{"formula": "BrGaO3Sr2", "sg": "No. 129", "xc": "r2SCAN+rVV10", "STH level depth [eV]": 0.99, "stabilisation energy of the self-trapped hole relative to the delocalised hole [eV]": 0.34, "STH level depth on oxygen [eV]": 0.99}